Formula; Space group; System; Method; Remark; Result; measured
NaLiCuPS4; I-4; -; DFT (PBEsol); -; static dielectric constant 9.1; -
TiV2Si6; C222; -; WC; doubtful: it includes the strain energy of another functional's geometry; formation energy from the elements -0.57 eV atom⁻¹; -
ordered Ga0.5Al0.5P0.75Sb0.25; Cmm2; -; DFT (PBEsol); -; "speed of sound (longitudinal, polycrystalline) 5.868 km s⁻¹; transverse sound velocity v_t of the polycrystalline aggregate 3.334 km s⁻¹; Debye temperature from elastic constants 392.5 K"; -
barium lithium silicide (BaLiSi); P6_3/mmc; -; hybrid DFT (HSE06); -; formation energy from the elements -0.15 eV atom⁻¹; -
rhombohedral aluminum carbide; -; +1.5% biaxial strain in the (11-20) plane; PBEsol on HSE06 bands + SOC; -; "electron mobility averaged over all directions at room temperature 235.0 cm2/V·s; average electron mobility in the strained plane at room temperature 229.6 cm2/V·s; 300 K electron mobility, perpendicular to the plane of strain 245.7 cm2/V·s; isotropically averaged hole mobility (T = 300 K) 56.70 cm2/V·s; average hole mobility in the strained plane at room temperature 15.75 cm2/V·s; hole mobility perpendicular to the strained plane at room temperature 138.6 cm2/V·s"; -
Ca2Sn3Al intermetallic; Cm; on the lattice of Ca2Ga3Al; BEEF-vdW; -; density of electronic states g(E) within roughly 0.2 eV on either side of the Fermi level 0.457 states/eV per atom; -
MgCd2SeTe2; Imm2; -; hybrid DFT (HSE06); -; calculated band gap E_g 1.90 eV; -
HP-bismuth oxide; P31c; -0.8% biaxial strain in the (0001) plane; DFT (r2SCAN); -; "lowest zone-centre optic mode frequency (negative when imaginary) 24.06 cm⁻¹; mean clamped-ion dielectric constant 6.495; zero-frequency electronic refractive index (directional average) 2.549; birefringence (n_e − n_o) 0.030"; unstrained Bi2O3 (monoclinic, P21/c): refractive index = 2.45 (at 589 nm, only one index listed)
lanthanum copper indium oxide (LaCu2InO4); P-3m1; -1.5% biaxial strain in the (0001) plane; DFT (PBEsol); without LO-TO splitting; maximum zone-center phonon frequency (no LO-TO splitting) 705 cm⁻¹; -
ordered Cs0.2Rb0.4K0.4H; C2/m; -; SevenNet-l3i5 (machine-learned potential); without LO-TO splitting; maximum zone-center phonon frequency (no LO-TO splitting) 685 cm⁻¹; -
rubidium yttrium thallium sulfide (RbY2TlS4); P-6m2; -; DFT (LDA); -; formation energy from the elements -1.85 eV atom⁻¹; -
sodium actinium yttrium telluride (Na2AcYTe4); P2/m; -; DFT (PBEsol); -; volume 33.2 A^3/atom; -
tantalum zirconium molybdenum phosphide (TaZr2MoP4); Pmm2; -; DFT (PBEsol); -; bulk resistivity at room temperature 100.6 micro-ohm cm; -
In3P2As; P3m1; -; PBEsol+D3(BJ); -; calculated lowest direct band-gap energy E_dir 0.169 eV; -
ordered PbSe0.8Te0.2; C2/m; +1.5% uniaxial strain along [001]; hybrid DFT (HSE06); without LO-TO splitting; maximum zone-center phonon frequency (no LO-TO splitting) 134 cm⁻¹; -
AlB2N3; Imm2; -1% uniaxial strain along [010]; HSEsol; -; calculated lowest direct band-gap energy E_dir 4.718 eV; -
Ba2CN2Cl2; C2/m; -; N12; -; "polycrystalline shear modulus in the Voigt-Reuss-Hill approximation 13.51 GPa; E_VRH 36.25 GPa; polycrystalline Poisson's ratio ν (Hill average) 0.342; speed of sound (longitudinal, polycrystalline) 3.870 km s⁻¹; transverse sound velocity v_t of the polycrystalline aggregate 1.898 km s⁻¹"; -
NdIr2 intermetallic; Fd-3m; -; DFT (r2SCAN); -; magnetic moment per atom 1.01 Bohr magnetons per atom; saturation moment per atom = 0.533 μB (MgCu2 type, 0 K)
ordered In0.5Ga0.5Sb; P4/nmm; -; PET-OMAD-S (machine-learned potential); -; volume 25.1 A^3/atom; -
ordered HgBr0.75Cl0.75I0.5; Fmm2; -; HLE17; doubtful; directional harmonic mean hole mass ⟨1/m_h*⟩⁻¹ 1.872 m_0; -
niobium silicide (NbSi); Pnma; -; r2SCAN-L; -; density of electronic states g(E) within roughly 0.2 eV on either side of the Fermi level 0.560 states/eV per atom; -
MoMgZn2; P4/mmm; -; HSE12s; -; calculated band gap E_g 0.00 eV; -
ScGaN2; Pmc21; -; rev-vdW-DF2; -; calculated band gap E_g 2.41 eV; -
ordered CuGaS0.5Se1.5; C2; -; DFT (PBEsol); -; CBM effective mass 0.05 m_0; -